{"compound": "AgKBr2", "space_group": "P-3m1", "system": "-0.75% biaxial strain parallel to (0001)", "method": "CHGNet 0.3.0 (machine-learned potential)", "ΔE vs. the undeformed cell [meV atom⁻¹]": 0.242, "average of the two in-plane principal stresses (tension taken as positive) [GPa]": -0.170}
{"compound": "Pb3Se2Te", "space_group": "P-3m1", "system": "-0.75% biaxial strain parallel to (0001)", "method": "MACE-MPA-0 (machine-learned potential)", "ΔE vs. the undeformed cell [meV atom⁻¹]": 0.651, "average of the two in-plane principal stresses (tension taken as positive) [GPa]": -0.438}
{"compound": "ZrRuCo5Ge6", "space_group": "Cmm2", "system": "+3% biaxial strain in the (010) plane, other dimensions held", "method": "MACE-MPA-0 (machine-learned potential)", "ΔE vs. the undeformed cell [meV atom⁻¹]": 29.59, "average of the two in-plane principal stresses (tension taken as positive) [GPa]": 10.36}
{"compound": "YSc", "space_group": "P-6m2", "system": "-0.75% uniaxial strain along [0001]", "method": "PET-MAD-S 1.6 (machine-learned potential)", "ΔE vs. the undeformed cell [meV atom⁻¹]": 0.319, "uniaxial normal stress (compression negative) [GPa]": -0.486}
{"compound": "ordered Sn0.125Ge0.125Si0.75", "space_group": "R3m", "system": "+1.2% biaxial strain parallel to (0001)", "method": "SevenNet-0 (machine-learned potential)", "ΔE vs. the undeformed cell [meV atom⁻¹]": 2.759, "average of the two in-plane principal stresses (tension taken as positive) [GPa]": 1.624}
{"compound": "NiRu5Ta2Ti2", "space_group": "P4mm", "system": "-1.2% [100] uniaxial strain", "method": "PET-OMat-S (machine-learned potential)", "ΔE vs. the undeformed cell [meV atom⁻¹]": 1.566, "uniaxial normal stress (compression negative) [GPa]": -2.800}
{"compound": "Mg3N2O8", "space_group": "P21/c", "system": "-2% [001] uniaxial strain", "method": "PET-OMAD-S (machine-learned potential)", "ΔE vs. the undeformed cell [meV atom⁻¹]": 1.381, "uniaxial normal stress (compression negative) [GPa]": -2.099}
{"compound": "Ge6SSe2Te3", "space_group": "C2", "system": "+0.5% biaxial strain parallel to (001)", "method": "MACE-MPA-0 (machine-learned potential)", "ΔE vs. the undeformed cell [meV atom⁻¹]": 0.168, "average of the two in-plane principal stresses (tension taken as positive) [GPa]": 0.212}
{"compound": "Mo2S3", "space_group": "P21/m", "system": "+2.4% biaxial strain parallel to (100)", "method": "PET-OMat-S (machine-learned potential)", "ΔE vs. the undeformed cell [meV atom⁻¹]": 9.232, "average of the two in-plane principal stresses (tension taken as positive) [GPa]": 3.528}
{"compound": "TaHf2Y", "space_group": "Pmm2", "system": "-2.4% biaxial strain parallel to (001)", "method": "PET-OMat-S (machine-learned potential)", "ΔE vs. the undeformed cell [meV atom⁻¹]": 10.23, "average of the two in-plane principal stresses (tension taken as positive) [GPa]": -2.843}
{"compound": "Ni7CoGe4Si4", "space_group": "Pm", "system": "under biaxial strain of +2% in the (010) plane, other dimensions fixed", "method": "SevenNet-0 (machine-learned potential)", "ΔE vs. the undeformed cell [meV atom⁻¹]": 9.650, "average of the two in-plane principal stresses (tension taken as positive) [GPa]": 5.781}
{"compound": "SnGeS2Se2", "system": "isolated sheet, uniaxially strained by +1% along a shortest lattice vector", "method": "MACE-MPA-0 (machine-learned potential)", "ΔE vs. the undeformed cell [meV atom⁻¹]": 0.644, "2D uniaxial stress σ (positive in tension) [N/m]": 0.525}